Simulation summary

| formula | space group | system | functional | remark | result | experimental value |
|---|---|---|---|---|---|---|
| PbGeO₂ | Cm | keeping the SnGeO₂ lattice | LDA | doubtful | harmonic average of the effective mass of holes over crystal directions 1.556 mₑ | - |
| ZrSn3O8 | P2 | on the lattice of Sn3GeO8 | PBE | doubtful | harmonic average of the effective mass of holes over crystal directions 2.990 mₑ | - |
| ordered In₀.₅Al₀.₅P₀.₅As₀.₅ | Pmm2 | sheared by +4.5% between the [100] and [001] axes | PBEsol | - | harmonic average of the effective mass of holes over crystal directions 0.191 mₑ; E(ε) − E(0) 6.969 meV per atom; σ_shear 2.068 GPa | - |
| ScAl₃O₆ | R-3 | - | PBEsol | - | harmonic average of the effective mass of holes over crystal directions 1.276 mₑ; E − E(R3 ordering) 14.93 meV per atom | - |
| tungsten diselenide | - | 2D form, +1% in-plane biaxial strain | WC | - | harmonic average of the effective mass of holes over crystal directions 0.411 mₑ | - |
| MgZn₂O₃ | Imm2 | external pressure of 15 GPa | mBJ | - | harmonic average of the effective mass of holes over crystal directions 1.259 mₑ | - |
| 3C-SiC | F-43m | +1% biaxial strain in the (001) plane | PBEsol | - | harmonic average of the effective mass of holes over crystal directions 0.536 mₑ; E(ε) − E(0) 2.684 meV per atom; mean in-plane stress σ_∥ (positive = tensile) 4.153 GPa | unstrained SiC (3C, F-43m): hole mass = 0.45 m_e |
| TiC₂O₆ | C2 | - | MS2 | doubtful | harmonic average of the effective mass of holes over crystal directions 2.422 mₑ | - |
| Ga₅InN₆ | R3 | - | mBJ | - | harmonic average of the effective mass of holes over crystal directions 0.535 mₑ | - |
| ordered Hf₀.₂₅Ti₀.₇₅O₂ | C2/m | sheared by +1.2% between the [001] and [010] axes | GLLB-SC | - | harmonic average of the effective mass of holes over crystal directions 2.281 mₑ | - |
| YSc₂AlN₄ | Pm | - | LAK | - | harmonic average of the effective mass of holes over crystal directions 0.568 mₑ | - |
| ordered W₀.₅Mo₀.₅Te₂ | P-6m2 | - | PBE | doubtful | harmonic average of the effective mass of holes over crystal directions 0.539 mₑ | - |